Task: estimate the LDA result for the (10-10) facet of Mo₂PtC [P-3m1] (7.5 Å film) (remark: doubtful: it includes the strain energy of another functional's geometry).
Answer: E_surf 2.49 J/m^2

Q: What does GGA-PBEsol give for the (100) facet of Ca₂Pt₂Sn [Immm] (6.7 Å film)?
A: The E_surf is 1.06 J/m^2.